Calculated properties

NaH$_5$P$_2$O$_6$ (space group Cc)
functional: HSE06
calculated energy gap: 8.10 eV

MnInF$_6$ (space group P$\bar{1}$)
functional: HSE06
calculated energy gap: 3.20 eV

Pt$_2$Zn$_3$ (space group C2/m)
functional: r2SCAN
calculated energy gap: 0.00 eV

DyRuAsO (space group P4/nmm)
functional: HSE06
remark: 4f levels left out
calculated energy gap: 0.00 eV

Tl3AcNp2Te6 (space group C2/m)
functional: HSE06
calculated energy gap: 1.21 eV

La$_4$CoO$_8$ (space group C2/c)
functional: r²SCAN+U
calculated energy gap: 1.47 eV

body-centered cubic sodium
functional: r2SCAN
calculated energy gap: 0.00 eV
experimental value: band gap 0 eV (bcc, a metal, no gap)

C$_{14}$H$_{14}$Cl$_2$HgN$_2$O (space group P$\bar{1}$)
functional: HSE06
calculated energy gap: 2.79 eV